First-principles data

## chalcopyrite zinc silicon nitride, temperature: 300
HSE06 hybrid DFT results
largest principal value of the lattice thermal conductivity tensor at 300 K (HSE06, phonon BTE): 56.89 W/mK
average isotopically pure lattice thermal conductivity at 300 K (BTE, HSE06): 56.31 W/mK
τ_4ph⁻¹/τ_tot⁻¹ for heat-carrying phonons at T = 300 K (HSE06, Boltzmann equation): 3.5 %
phonon mean-free-path at a normalised accumulated thermal conductivity of 0.5 at 300 K (Peierls–Boltzmann equation, HSE06): 608.1 nm
lattice thermal conductivity κa at 300 K (Boltzmann transport, HSE06 hybrid functional): 52.16 W/mK
κ_lat along the b axis at 300 K from the phonon Boltzmann equation in HSE06: 52.16 W/mK

## YLF (YLF)
HSE06 hybrid DFT results
largest principal value of the lattice thermal conductivity tensor at 300 K (HSE06, phonon BTE): 6.21 W/mK

## CaMg5Bi4 (space group P-3m1), temperature: 300
HSE06 hybrid DFT results
largest principal value of the lattice thermal conductivity tensor at 300 K (HSE06, phonon BTE): 1.27 W/mK
average isotopically pure lattice thermal conductivity at 300 K (BTE, HSE06): 1.24 W/mK
τ_4ph⁻¹/τ_tot⁻¹ for heat-carrying phonons at T = 300 K (HSE06, Boltzmann equation): 15.0 %
phonon mean-free-path at a normalised accumulated thermal conductivity of 0.5 at 300 K (Peierls–Boltzmann equation, HSE06): 10.8 nm
lattice thermal conductivity κa at 300 K (Boltzmann transport, HSE06 hybrid functional): 1.21 W/mK
κ_lat along the b axis at 300 K from the phonon Boltzmann equation in HSE06: 1.21 W/mK

## PtSiS (space group P2_13, no. 198), temperature: 300
HSE06 hybrid DFT results
largest principal value of the lattice thermal conductivity tensor at 300 K (HSE06, phonon BTE): 47.23 W/mK
average isotopically pure lattice thermal conductivity at 300 K (BTE, HSE06): 48.61 W/mK
τ_4ph⁻¹/τ_tot⁻¹ for heat-carrying phonons at T = 300 K (HSE06, Boltzmann equation): 3.0 %
phonon mean-free-path at a normalised accumulated thermal conductivity of 0.5 at 300 K (Peierls–Boltzmann equation, HSE06): 264.5 nm
lattice thermal conductivity κa at 300 K (Boltzmann transport, HSE06 hybrid functional): 47.23 W/mK
κ_lat along the b axis at 300 K from the phonon Boltzmann equation in HSE06: 47.23 W/mK